Simulation summary

Within r2SCAN meta-GGA, neutral interstitial Br in CsMgBr3 (P6_3/mmc, no. 194) (supercell size: 30 atoms) is found to have a maximum host-atom displacement Δr_max of 1.377 Å.